Calculated properties

Formula  Symmetry  Case  Functional  Remark  E_f [eV]
CuCrS2  R3m  neutral S-on-Cu antisite, 28-atom cell, from the pure elements  PBEsol  -  1.6
Al4CuRu  R-3m  neutral missing Cu atom (VCu), 24-atom cell, from the pure elements  LDA  doubtful: it includes the strain energy of another functional's geometry  1.3
In3GaSe3S  P3m1  neutral In-on-Se antisite (site 3 of 3), 32-atom cell, from the pure elements  PBE+D3  doubtful: it includes the strain energy of another functional's geometry  2.6
MoW3S6Se2  Cm  neutral missing S atom (VS) (site 5 of 6), 36-atom cell, from the pure elements  rev-vdW-DF2  doubtful: it includes the strain energy of another functional's geometry  3.2
TiHf3O8  I-42m  neutral H in an interstitial position (H_i), 24-atom cell, from the pure elements  PBE  -  2.1
PtCdF6  R-3  neutral missing Pt atom (VPt), 32-atom cell, from the pure elements  PBE  -  9.4
InSc2Y2N5  Cm  neutral In on the Sc site (InSc) (site 1 of 2), 30-atom cell, from the pure elements  PBE  doubtful: it includes the strain energy of another functional's geometry  4.4
Y2ScInN4  I4/mmm  neutral Y interstitial, 32-atom cell, from the pure elements  PBE  -  7.1
TiZrBa2O6  P4mm  neutral missing O atom (VO) (next to 2 Zr), 30-atom cell, from the pure elements  PBE  -  6.5
InS  R3m  neutral missing S atom (VS) (site 1 of 2), 28-atom cell, S-rich  PBE+D3(BJ)  -  2.3
PdSeS  Pca2_1  neutral missing Pd atom (VPd), 24-atom cell, from the pure elements  SevenNet-0 (machine-learned potential)  doubtful: it includes the strain energy of another functional's geometry  1.1
Ti3CN2  Immm  neutral Ti vacancy (site 1 of 2), 30-atom cell, from the pure elements  r2SCAN  doubtful: it includes the strain energy of another functional's geometry  4.6
SnAgSc  P31m  neutral missing Sc atom (VSc), 27-atom cell, from the pure elements  LDA  doubtful: it includes the strain energy of another functional's geometry  2.9
Sr5Si3  I4/mcm  neutral Si vacancy (8-fold site), 32-atom cell, Si-rich  optB88-vdW  doubtful: it includes the strain energy of another functional's geometry  2.5
CdMg3Li4  R-3m  neutral missing Li atom (VLi) (next to 1 Cd, 6 Li and 7 Mg), 32-atom cell, from the pure elements  r2SCAN  doubtful: it includes the strain energy of another functional's geometry  0.8
Cd2TeSe  C222  neutral missing Cd atom (VCd), under -3.6% of biaxial strain in the (110) plane ({100} on the underlying cubic axes), 32-atom cell, from the pure elements  r2SCAN  doubtful: it includes the strain energy of another functional's geometry  2.7
BiSb3Se3Te3  P1  neutral Se vacancy (next to 2 Bi and 4 Sb), 30-atom cell, from the pure elements  PBE+D3(BJ)  -  2.0
CaF2  Pnma  neutral missing Ca atom (VCa), 24-atom cell, F-rich  PBEsol  -  1.5
AlIr3  Pm-3m  neutral Al on the Ir site (AlIr), 32-atom cell, Ir-rich  r2SCAN  -  0.4
RuB2  Pmmn  neutral H interstitial, 24-atom cell, B-rich  LDA  doubtful: it includes the strain energy of another functional's geometry  1.1
wurtzite BN  -  neutral B self-interstitial (B_i), 48-atom cell, N-rich  r2SCAN  -  14.6
Sn2Sc2O7  Fd-3m  neutral missing Sc atom (VSc), 44-atom cell, from the pure elements  PET-OMat-S (machine-learned potential)  -  12.4
W2Nb2S5Se3  P3m1  neutral S on the Se site (SSe) (site 2 of 3), 48-atom cell, from the pure elements  r²SCAN+D3(BJ)  -  -0.6
Al2ZnS4  Fd-3m  neutral F in an interstitial position (F_i), 28-atom cell, from the pure elements  PBE  -  -0.2
CuPt-ordered Ga2AsSb  R3m  neutral As vacancy, 28-atom cell, from the pure elements  PBE  -  2.5
rocksalt RbH  -  neutral missing Rb atom (VRb), 32-atom cell, H-rich  PBEsol  -  2.5
Li3N  P6/mmm  neutral H interstitial, under +1% of biaxial strain in the (0001) plane, 32-atom cell, Li-rich  LDA  doubtful: it includes the strain energy of another functional's geometry  0.1
GeSb2Se2Te2  -  neutral Ge on the Sb site (GeSb) (next to 6 Te) in a sheet, 28-atom cell, from the pure elements  PBE  -  -0.1
Nb2Ti5N7  C2/m  neutral missing N atom (VN) (site 1 of 4), 42-atom cell, from the pure elements  r2SCAN  doubtful: it includes the strain energy of another functional's geometry  2.5
Fe3Mn  P4/mmm  neutral missing Fe atom (VFe) (next to 4 Fe and 4 Mn), 32-atom cell, Fe-rich  PET-OMat-S (machine-learned potential)  -  2.0
Co3S4  I4_1/amd  neutral N in an interstitial position (N_i), 28-atom cell, Co-rich  PBE  doubtful  2.2
SnSiO4  Cmmm  neutral missing O atom (VO) (next to 1 Si and 2 Sn), under +1% of biaxial strain in the (001) plane ({001} on the underlying tetragonal axes), 24-atom cell, from the pure elements  MACE-MPA-0 (machine-learned potential)  -  4.4